* perovskite AlCTi3, Zn_Al defect, 1 out of 8: DFT (r2SCAN) density of states N(E) averaged over approximately E_F ± 0.4 eV 0.612 states/eV per atom
* rutile VO2 [P42/mnm], Si substituting for O, 6.25% Si: TM (remark: doubtful: the cell's symmetry or starting geometry may have kept it from a lower structure) density of states N(E) averaged over approximately E_F ± 0.4 eV 0.470 states/eV per atom, near-E_F spin polarization 53.39 %, net magnetic moment of the simulation cell (spin only) 7.054 μ_B, largest atomic spin magnetic moment 1.389 μ_B
* Zr2N [P-3m1]: DFT (r2SCAN) density of states N(E) averaged over approximately E_F ± 0.4 eV 0.729 states/eV per atom
* NbPdTiZn [P4mm, no. 99], neutral Ti_Pd defect, supercell of 32 atoms: hybrid DFT (HSE06) density of states N(E) averaged over approximately E_F ± 0.4 eV 0.589 states/eV per atom